First-principles data

When AgAuC₄N₄ (P2/c) is calculated with PET-OMAD-S (machine-learned potential) (remark: doubtful: it relaxed to a cell whose proportions differ from the given one's by over 8%), the arithmetic mean of the Voigt and Reuss shear moduli is 7.07 GPa, the aggregate Young's modulus Y (VRH) is 18.96 GPa, the Poisson's ratio ν_H in the Hill approximation is 0.340, the longitudinal acoustic velocity (polycrystalline average) is 2.879 km/s, the shear sound speed (polycrystalline) is 1.416 km/s and the Debye temperature Θ_D from the average sound velocity is 176.6 K.
When Ga₂Hf₆C (P4/mmm) is calculated with PET-OMat-S (machine-learned potential), the arithmetic mean of the Voigt and Reuss shear moduli is 60.53 GPa, the aggregate Young's modulus Y (VRH) is 156.0 GPa, the elastic tensor component C11 is 219.8 GPa, the elastic tensor component C12 is 76.18 GPa, the elastic tensor component C13 is 90.53 GPa and the elastic tensor component C33 is 161.4 GPa.
When GaIn₂RbI₄ (P2/m) is calculated with PET-OMat-S (machine-learned potential), the arithmetic mean of the Voigt and Reuss shear moduli is 5.77 GPa, the aggregate Young's modulus Y (VRH) is 15.04 GPa, the Poisson's ratio ν_H in the Hill approximation is 0.303, the longitudinal acoustic velocity (polycrystalline average) is 2.210 km/s, the shear sound speed (polycrystalline) is 1.174 km/s and the Debye temperature Θ_D from the average sound velocity is 110.4 K.
When SnGaLa₄Ge₄ (P4/m) is calculated with PET-OMat-S (machine-learned potential), the arithmetic mean of the Voigt and Reuss shear moduli is 25.07 GPa, the aggregate Young's modulus Y (VRH) is 65.59 GPa, the elastic tensor component C11 is 67.08 GPa, the elastic tensor component C12 is 42.97 GPa, the elastic tensor component C13 is 51.07 GPa and the elastic tensor component C33 is 108.2 GPa.
We ran SevenNet-0 (machine-learned potential) on Pt₃V (Pmmn) and found that its arithmetic mean of the Voigt and Reuss shear moduli is 59.74 GPa, its aggregate Young's modulus Y (VRH) is 166.3 GPa, its E − E(Pm-3m) is -54.67 meV/atom, its Poisson's ratio ν_H in the Hill approximation is 0.392, its longitudinal acoustic velocity (polycrystalline average) is 4.375 km/s and its shear sound speed (polycrystalline) is 1.844 km/s.
We ran SevenNet-l3i5 (machine-learned potential) on La2Er2In2O (I4/mmm) and found that its arithmetic mean of the Voigt and Reuss shear moduli is 16.64 GPa, its aggregate Young's modulus Y (VRH) is 45.98 GPa, its elastic tensor component C11 is 95.48 GPa, its elastic tensor component C12 is 61.10 GPa, its elastic tensor component C13 is 48.12 GPa and its elastic tensor component C33 is 82.00 GPa.
When Zn₂Na₂AsP (P-4m2) is calculated with PET-OMAD-S (machine-learned potential), the arithmetic mean of the Voigt and Reuss shear moduli is 14.79 GPa, the aggregate Young's modulus Y (VRH) is 40.68 GPa, the elastic tensor component C11 is 77.62 GPa, the elastic tensor component C12 is 54.40 GPa, the elastic tensor component C13 is 30.35 GPa and the elastic tensor component C33 is 102.3 GPa.
We ran DFT (PBEsol) on RhMnHfGe (F-43m) and found that its arithmetic mean of the Voigt and Reuss shear moduli is 86.73 GPa, its aggregate Young's modulus Y (VRH) is 228.9 GPa, its elastic tensor component C11 is 343.2 GPa, its elastic tensor component C12 is 145.4 GPa and its elastic tensor component C44 is 79.45 GPa.
We ran WC on CuNaSe (P6₃/mmc) and found that its arithmetic mean of the Voigt and Reuss shear moduli is 24.41 GPa, its aggregate Young's modulus Y (VRH) is 61.83 GPa, its elastic tensor component C11 is 126.5 GPa, its elastic tensor component C12 is 56.97 GPa and its elastic tensor component C13 is 18.94 GPa.
When In₃Cu₁₂Fe (P4/mmm) is calculated with MACE-MPA-0 (machine-learned potential), the arithmetic mean of the Voigt and Reuss shear moduli is 40.67 GPa, the aggregate Young's modulus Y (VRH) is 109.2 GPa, the elastic tensor component C11 is 152.3 GPa, the elastic tensor component C12 is 89.06 GPa, the elastic tensor component C13 is 103.7 GPa and the elastic tensor component C33 is 138.5 GPa.
When RhAgRb₂Cl₆ (Fm-3m) is calculated with PET-OMAD-S (machine-learned potential), the arithmetic mean of the Voigt and Reuss shear moduli is 13.53 GPa, the aggregate Young's modulus Y (VRH) is 36.40 GPa, the elastic tensor component C11 is 62.91 GPa, the elastic tensor component C12 is 27.38 GPa, the elastic tensor component C44 is 11.26 GPa and the Poisson's ratio ν_H in the Hill approximation is 0.345.
When In3GaTa4O16 (C2) is calculated with PET-OMat-S (machine-learned potential), the arithmetic mean of the Voigt and Reuss shear moduli is 67.94 GPa, the aggregate Young's modulus Y (VRH) is 179.9 GPa, the Poisson's ratio ν_H in the Hill approximation is 0.324, the longitudinal acoustic velocity (polycrystalline average) is 5.732 km/s, the shear sound speed (polycrystalline) is 2.924 km/s and the Debye temperature Θ_D from the average sound velocity is 424.4 K.
We ran PET-MAD-S 1.6+D3(BJ) (machine-learned potential) on BeHg3Se2Te2 (Cmm2) and found that its arithmetic mean of the Voigt and Reuss shear moduli is 18.62 GPa, its aggregate Young's modulus Y (VRH) is 49.65 GPa, its Poisson's ratio ν_H in the Hill approximation is 0.333, its longitudinal acoustic velocity (polycrystalline average) is 3.147 km/s, its shear sound speed (polycrystalline) is 1.575 km/s and its Debye temperature Θ_D from the average sound velocity is 172.6 K.
We ran r2SCAN meta-GGA on A-type lanthanum oxide and found that its arithmetic mean of the Voigt and Reuss shear moduli is 42.72 GPa, its aggregate Young's modulus Y (VRH) is 114.8 GPa, its elastic tensor component C11 is 212.3 GPa, its elastic tensor component C12 is 127.0 GPa and its elastic tensor component C13 is 85.17 GPa.
When Cd₆Mo (Fm-3m) is calculated with DFT (PBEsol), the arithmetic mean of the Voigt and Reuss shear moduli is 40.10 GPa, the aggregate Young's modulus Y (VRH) is 104.2 GPa, the elastic tensor component C11 is 119.9 GPa, the elastic tensor component C12 is 69.89 GPa, the elastic tensor component C44 is 55.05 GPa and the Poisson's ratio ν_H in the Hill approximation is 0.299.
We ran PET-OMat-S (machine-learned potential) on B₃AlP₄ (Amm2) and found that its arithmetic mean of the Voigt and Reuss shear moduli is 89.04 GPa, its aggregate Young's modulus Y (VRH) is 215.1 GPa, its Poisson's ratio ν_H in the Hill approximation is 0.208, its hardness (Vickers, empirical estimate) is 13.45 GPa, its longitudinal acoustic velocity (polycrystalline average) is 9.427 km/s and its shear sound speed (polycrystalline) is 5.727 km/s.